Simulation summary

[RPA@r2SCAN] tetragonal NaLiCdTiO4 [I-4] (remark: doubtful: the cell and its end members may not have kept one structure): energy of mixing from Na2CdTiO4 and Li2CdTiO4 in the I-4 structure = -3.188 meV/atom